* trigonal Mo1 S1 Se1 (space group P-3m1, no. 164): PBE+D3(BJ) atomic volume 18.6 Å^3/atom